the gas-phase reaction Rh(allyl)3 → Rh(allyl)2 + allyl was studied in PBE0-D3(BJ), where its d_min(Rh-C) to the leaving ligand in the reactant equals 2.159 angstrom, its longest Rh-C bond length to the leaving ligand in the reactant equals 2.214 angstrom, its total Wiberg-Mayer bond order to the dissociating ligand equals 1.09, its Bader charge of the leaving ligand in the reactant equals -0.16 e and its ΔE_elec for dissociation into unrelaxed fragments equals 319 kJ mol⁻¹.